DFT results

Task: estimate the r2SCAN result for the Hf₃CAs(010) surface (Cmcm, no. 63).
Answer: work function 4.41 eV

Q: What does r2SCAN give for the Sc₂RhGa(102) surface (P4/mmm, no. 123)?
A: The work function is 3.81 eV.

Task: estimate the r2SCAN result for the Nb₃O(101̄4) surface (R3̄c, no. 167).
Answer: work function 3.63 eV

Task: estimate the r2SCAN result for the Sc₆MgIr₅(112) surface (Immm, no. 71).
Answer: work function 3.31 eV

Task: estimate the r2SCAN+rVV10 result for the Ta₇W(011̄2) surface (R3̄m, no. 166).
Answer: work function 4.93 eV

Q: What does r2SCAN give for the TiTa₂Mo(210) surface (F4̄3m, no. 216)?
A: The work function is 4.00 eV.

Task: estimate the r2SCAN result for the MgPt₇(110) surface (Fm3̄m, no. 225).
Answer: work function 5.03 eV

Q: What does r2SCAN+rVV10 give for the (100) surface of CsSn6Te8 (Immm)?
A: The work function is 3.07 eV.

Q: What does r2SCAN give for the Ni₃Si(110) surface (Pm3̄n, no. 223) (spin polarization neglected)?
A: The work function is 4.78 eV.

Q: What does r2SCAN give for the Sc₂OsIr(311) surface (Fm3̄m, no. 225)?
A: The work function is 3.52 eV.

Q: What does r2SCAN give for the AuSi(201) surface (Pnma, no. 62)?
A: The work function is 4.84 eV.

Task: estimate the r2SCAN+rVV10 result for the PrAl₂Si₂(101̄1) surface (P3̄m1, no. 164).
Answer: work function 3.52 eV

Task: estimate the r2SCAN result for the YNiIn₂(010) surface (Cmcm, no. 63) (spin polarization neglected).
Answer: work function 3.23 eV

Task: estimate the r2SCAN result for the RuIr₂(101) surface (Immm, no. 71).
Answer: work function 5.37 eV

Q: What does r2SCAN give for the Co₇Ni₂(310) surface (Cmcm, no. 63)?
A: The work function is 4.74 eV.

Q: What does r2SCAN give for the LiMg₂Ag₂(041) surface (Cmcm, no. 63)?
A: The work function is 3.29 eV.

Q: What does r2SCAN give for the Nb₃Pd(111) surface (Pm3̄n, no. 223)?
A: The work function is 3.82 eV.

Task: estimate the r2SCAN result for the LiLu₄Ge₄(121) surface (Pnma, no. 62).
Answer: work function 2.83 eV

Task: estimate the r2SCAN result for the Hf₂ZrIrN(011) surface (Cmcm, no. 63).
Answer: work function 3.68 eV

Q: What does r2SCAN+rVV10 give for the Zr₂RhCu(101̄) surface (P2₁/m, no. 11)?
A: The work function is 3.67 eV.

Task: estimate the r2SCAN result for the V₆Mo₅Ir(123) surface (Immm, no. 71).
Answer: work function 4.63 eV

Q: What does r2SCAN give for the (100) surface of Tc8Co (I4/mmm)?
A: The work function is 4.28 eV.

Q: What does r2SCAN give for the C16 Zr₂Ni(211) surface (spin polarization neglected)?
A: The work function is 3.91 eV.

Task: estimate the r2SCAN result for the (001) surface of La2InN (Cmcm).
Answer: work function 2.61 eV